DFT results

r2SCAN meta-GGA run on Ca2Pt4ZnSi3 in P-4m2 finished: N(E_F) = 0.49 per eV per atom
r2SCAN meta-GGA run on Li4CaYb2As2P2 in Immm finished: N(E_F) = 0.54 per eV per atom
r2SCAN meta-GGA run on Hf2NiCu3 in P4mm finished: N(E_F) = 0.31 per eV per atom
r2SCAN meta-GGA run on Ti2CuZn in Fm-3m finished: N(E_F) = 0.79 per eV per atom